Calculations on a neutral Pb antisite on the Ge site (PbGe) (site 2 of 3) in lead tetragermanate (No. 5) (28-atom cell) with r2SCAN yield an average outward breathing displacement of the defect's nearest neighbours of 0.280 Å and a maximum host-atom displacement Δr_max of 0.456 Å.

With PET-OMat-S (machine-learned potential), we obtain for Sn substituting for Nb in Nb3S4 (P63/m) (1 in 12) a ΔE_sub of 3.45 eV.

With HSE06, we obtain for the (100) surface of WMo2Ge4Si2 (Fmm2) (9.2 Å film) a vacuum work function of 4.26 eV.

With PBEsol, we obtain for SrCaY₄O₈ (No. 38) an average volume per atom of 14.2 Å³/atom.

With MACE-MPA-0 (machine-learned potential), we obtain for TaVW₄ (No. 123) (remark: without LO-TO splitting) a top zone-centre optical mode of 273 cm^-1.

With HSE06, we obtain for Tl₂HgBr₄ (No. 12) an average volume per atom of 37.4 Å³/atom.

With rSCAN, we obtain for MgHfRhGa (No. 216) a D(E) averaged from about 0.4 eV below to about 0.4 eV above EF of 0.423 states/eV per atom.

With PBE0-1/3, we obtain for MgCd2S2Se (Cm) an average volume per atom of 25.4 Å³/atom.

With PBEsol, we obtain for a substitutional Cu impurity at the Ge site (CuGe) in chalcopyrite zinc germanium diphosphide (No. 122) (1 in 8) (remark: doubtful) a ΔE_sub of 1.65 eV.

Calculations on a neutral missing Cr atom (Va_{Cr}) (next to 4 Cr and 4 V) in VCr₃ (No. 63) (32-atom cell) with HSE06 yield a D(E) averaged from about 0.4 eV below to about 0.4 eV above EF of 0.523 states/eV per atom.

With r2SCAN+D4, we obtain for the Sr₃In₂P₄(001) surface (No. 58) (4.3 Å film) an IP of 3.87 eV.

With LDA, we obtain for IrRh₈ (No. 139) (remark: doubtful: it includes the strain energy of another functional's geometry) a ΔEf of 0.01 eV atom⁻¹.

With rev-vdW-DF2, we obtain for a sheet of Ga2TeS (P-3m1) (2 layers) an IP of 5.52 eV.

Calculations on the (101) surface of Ti4GeSi (P4/mcc) (5.8 Å film) with PBEsol yield a surface energy γ of 2.21 J/m².

Calculations on the Co₂Pt₃(110) surface (No. 139) (3.8 Å film) with PBEsol+DMFT yield a largest paramagnetic-state d-shell local moment at long times of 1.785 μB, a largest instantaneous d-electron local moment of 1.984 μB and a mass enhancement factor of 5.388.

With PBEsol, we obtain for a substitutional Zn impurity at the Si site (ZnSi) in wadsleyite (dimagnesium silicate) (No. 74) (1 in 4) a net spin magnetization integrated over the cell of 2 μB and a largest atomic spin magnetic moment of 0.357 μB.